{"compound": "Mn3Co2IrSi6", "space_group": "C2/m, monoclinic", "method": "HSE", "ΔEf [eV/atom]": -0.02}
{"compound": "MnFe4Co15", "space_group": "P4/mmm, tetragonal", "method": "SOGGA", "remark": "doubtful: it includes the strain energy of another functional's geometry", "ΔEf [eV/atom]": 0.07}
{"compound": "Sc5SbBi4", "space_group": "Immm, orthorhombic", "method": "GGA-PBEsol", "ΔEf [eV/atom]": -0.78}
{"compound": "NaNi2AlSe4", "space_group": "I-42m", "method": "PET-OMat-S (machine-learned potential)", "ΔEf [eV/atom]": -0.50}
{"compound": "YPt2NiGa4", "space_group": "R-3m", "method": "WC", "remark": "doubtful: it includes the strain energy of another functional's geometry", "ΔEf [eV/atom]": -0.67}
{"compound": "Cr5Ru3", "space_group": "Cmmm, orthorhombic", "method": "MACE-MPA-0 (machine-learned potential)", "ΔEf [eV/atom]": 0.19}
{"compound": "Ta2MoCo9", "space_group": "R3m, rhombohedral", "method": "GGA-PBEsol", "ΔEf [eV/atom]": -0.22}
{"compound": "Hf3Co2Pd2Si5", "space_group": "Pmm2, orthorhombic", "method": "GGA-PBEsol", "ΔEf [eV/atom]": -0.64}